r2SCAN run on amorphous In-Ga oxide (In:Ga = 1:2), In atom (bonded to 6 O; 3.76 Å from the defect) at interstitial H (charge -1; as H on metal; nearest metals Ga at 1.5 Å, Ga at 2.2 Å, Ga at 2.8 Å, Ga at 3.1 Å and Ga at 3.7 Å) (remark: such values missed their lab check, which had only other elements; a learned potential made the glass; usually not the lowest form at this charge; includes a lasting rearrangement of the glass) finished: ¹¹⁵In quadrupole coupling C_Q (eQV_zz/h) = 144 MHz, asymmetry parameter of the nuclear quadrupole interaction = 0.11
HSE06 on r2SCAN geometries run on amorphous In-Ga-Zn oxide (In:Ga:Zn = 2:1:2), In atom (bonded to 5 O; 3.08 Å from the defect) at interstitial H (charge -1; as a hydroxyl; nearest metals Zn at 2.5 Å, In at 2.7 Å, Ga at 2.7 Å, Ga at 2.9 Å and Ga at 3.0 Å) (remark: such values missed their lab check, which had only other elements; a learned potential made the glass; it may ionize in a larger cell; metals trap two of the electrons, and in HSE06 such forms are almost never as stable as charge +1; includes a lasting rearrangement of the glass) finished: ¹¹⁵In quadrupole coupling C_Q (eQV_zz/h) = 240 MHz